{"compound": "Be2YNbSi2", "space_group": "P-3m1", "system": "neutral Be-on-Si antisite, 24-atom cell", "method": "RPBE", "density of electronic states g(E) within roughly 0.4 eV on either side of the Fermi level [states/eV per atom]": 0.291}